Task: estimate the r²SCAN+rVV10 result for InSCl (Pmmn) (temperature: 300).
Answer: lattice thermal conductivity along the most conductive direction at 300 K (BTE, r2SCAN) 8.71 W m-1 K-1, isotopically pure average lattice thermal conductivity at 300 K (r2SCAN, BTE) 5.00 W m-1 K-1, fractional four-phonon contribution to the inverse lifetime of heat-carrying phonons at 300 K from Boltzmann transport theory at the r2SCAN level 11.0 %, cutoff MFP giving half of the total lattice thermal conductivity at 300 K by the BTE with the r2SCAN meta-GGA 37.7 nm, r2SCAN phonon thermal conductivity in the a direction at 300 K from Boltzmann transport theory 8.71 W m-1 K-1 and lattice thermal conductivity along the b axis at 300 K (BTE, r2SCAN) 5.10 W m-1 K-1

Q: What does G0W0 from r²SCAN, before the exciton give for CdAlSbS (Pmn21)?
A: The calculated Eg (G0W0, no excitonic correction) is 1.62 eV.